Computed values

## orthorhombic EuBrCl in Pnma, #62
r2SCAN+rVV10 results
average volume per atom: 26.2 A^3/atom